clean Ir(111), surface Ir atom (bonded to 9 Ir, and to O of the adsorbate; level with the adsorbate-free surface's top heavy atom; one of 2 alike) beside intact adsorbed Si(OEt)4, surface coverage 0.98 nm⁻² | r2SCAN on r2SCAN+rVV10 geometries | Q_Bader of Ir (ground state) 0.07 e | atoms-in-molecules (AIM) charge on Ir with the core vacancy present and its charge counted -0.09 e